WC predicts that a (11-20)-oriented surface of hexagonal MgLaAg2 intermetallic (P6_3/mmc, No. 194) (9.6 Å thick) has an E_vac − E_F of 2.96 eV.
r2SCAN+SOC predicts that a substitutional cadmium impurity at the gold site (Cd_Au) in monoclinic TiAu4 intermetallic (C2/m, No. 12) (1 in every 24 substituted) (remark: doubtful: the average over energy may be far from the value at the Fermi level itself, and can even change the other way) has a N(E) within ~0.4 eV of E_F of 0.710 states/eV per atom.
PET-OMat-S (machine-learned potential) predicts that neutral interstitial palladium (Pd_i) in tetragonal Ca2Pd4AlGe3 (calcium palladium aluminum germanide) (P-4m2, No. 115) (30-atom cell, chemical potentials of the pure elements) has an energy of formation of 0.66 eV.
PBEsol predicts that a (100)-oriented surface of orthorhombic BaYNO (Pca2_1, No. 29) (7.1 Å thick) has a specific surface energy of 0.83 J/m2.
PBEsol gives a neutral titanium-site vacancy (V_Ti) in orthorhombic TiMnO4 (titanium manganese oxide) (Cccm, No. 66) (36-atom simulation cell) a net μ_spin per cell of 14 Bohr magnetons and a maximum spin magnetic moment on a single atom of 2.425 Bohr magnetons.
r²SCAN gives a neutral palladium-site vacancy (V_Pd) in cubic ScPd intermetallic (Pm-3m, No. 221) (32-atom simulation cell, Sc-rich chemical potentials) an energy of formation of 0.30 eV.
PBEsol predicts that a substitutional manganese impurity at the iron site (Mn_Fe) (4-fold site) in monoclinic CuFe4NiO8 (copper iron nickel oxide) (C2/m, No. 12) (12.5% Mn substitution) (remark: doubtful: the moment doesn't fit the electron count, so bands are partly filled on this k-mesh) has a N(E) within ~0.4 eV of E_F of 0.675 states/eV per atom, a DOS spin polarization near E_F of -39.58 %, a net μ_spin per cell of 17.6 Bohr magnetons and a maximum spin magnetic moment on a single atom of 3.282 Bohr magnetons.
PET-OMat-S (machine-learned potential) predicts that neutral interstitial silicon (Si_i) in trigonal Y3AuAl3Si2 (yttrium gold aluminum silicide) (P31m, No. 157) (27-atom cell, chemical potentials of the pure elements) has an energy of formation of 3.02 eV.